crystal	symmetry	functional	result
orthorhombic AgLaBaTe2S	Cmcm	r²SCAN+rVV10	nearest-neighbour bond length d(Ag–S) 2.64 angstrom; nearest-neighbour bond length d(Ag–Te) 2.79 angstrom; nearest-neighbour bond length d(La–S) 2.94 angstrom; nearest-neighbour bond length d(Ba–S) 3.24 angstrom
trigonal Pd4Mg3Sc2	P-3m1	r2SCAN meta-GGA	unscreened Drude plasma frequency ħω_p 5.07 eV; minimum unscreened plasma energy over polarizations 5.01 eV; lowest plasmon excitation energy 11.42 eV; plasmonic quality factor −ε_1/ε_2 at 633 nm 0.56; solar-weighted absorptance of an optically thick sample 35 %; visible transmittance T_vis at a film thickness of 10 nm 43 %